Calculated properties

Task: estimate the r²SCAN+rVV10 result for interstitial C in BiSbTe3 (P2/m) (an ordered alloy) (remark: a lower state may be missing; the spin is unsure; this charge state isn't settled).
Answer: on-site magnetic moment of C in the +3 charge state, integrated over the PAW sphere 0.32 Bohr magnetons